Computed values

[r2SCAN meta-GGA] orthorhombic AgCa₂N (space group Cmcm): formation enthalpy = -0.7 eV/atom
[HSE06+D3] 4H-S₂Sn (space group P6₃mc): reciprocal of the direction-averaged inverse hole effective mass = 0.584 m0
[PET-OMAD-S (machine-learned potential)] orthorhombic BaCaPb (space group Pnma): formation enthalpy = -0.6 eV/atom
[MS0] tetragonal Fe₂GePdPtSi (space group P4mm), superlattice with 1/1 periodicity: density of states N(E) averaged over approximately E_F ± 0.4 eV = 0.383 states/eV per atom, spin polarization P close to the Fermi level = -29.98 %, largest local magnetic moment (spin contribution) = 2.055 μ_B
[vdW-DF3-opt1] rhombohedral Ba₂CoFeLa₄ (space group R3m), superlattice with 1/1 periodicity: density of states N(E) averaged over approximately E_F ± 0.4 eV = 1.178 states/eV per atom
[GGA-PBEsol] MgSe (space group P42/mnm): average volume per atom = 27 Å^3/atom
[GGA-PBEsol] trigonal GaN₂Ti₄Zn (space group P3̄m1), superlattice with 2/2 periodicity: formation enthalpy = -1.3 eV/atom
[r²SCAN+rVV10] tetragonal AlOs₄ (space group I4/m) (remark: doubtful: it includes the strain energy of another functional's geometry): formation enthalpy = 0.1 eV/atom
[BEEF-vdW] D022 VNi3 (space group I4/mmm) (remark: doubtful: it includes the strain energy of another functional's geometry): formation enthalpy = -0.2 eV/atom
[GGA-PBEsol] trigonal GePbPt₄Y₂ (space group P3̄m1), superlattice with 1/1 periodicity: formation enthalpy = -0.9 eV/atom
[PBEsol+DMFT] rhombohedral Cu₂GaRuSc₄ (space group R3̄m): largest screened d-shell local moment in the paramagnetic phase = 0.062 μ_B, instantaneous d-shell moment (maximum over sites) = 1.434 μ_B, quasiparticle mass enhancement = 1.012
[r2SCAN meta-GGA] TaWRh4Ni2 (space group Amm2), 3 + 3 superlattice: average distance d_avg from W to the 12 nearest atoms = 2.666 Å
[HSE06 hybrid DFT] tetragonal ordered Ge₀.₂₅Si₀.₇₅ (space group I4̄2d): average volume per atom = 21 Å^3/atom
[SevenNet-0 (machine-learned potential)] CaIrPtGe2 (space group P4/nmm): formation enthalpy = -0.7 eV/atom
[r2SCAN meta-GGA] rhombohedral Cs₂LuScTe₄ (space group R3̄m), superlattice with 1/1 periodicity: formation enthalpy = -1.5 eV/atom
[r²SCAN+SOC] Nb2Co4AlGa (space group P4/mmm), 1 + 1 superlattice: density of states N(E) averaged over approximately E_F ± 0.4 eV = 0.246 states/eV per atom, largest local magnetic moment (spin contribution) = 1.154 μ_B, magnitude of the largest atomic orbital magnetic moment = 0.031 μ_B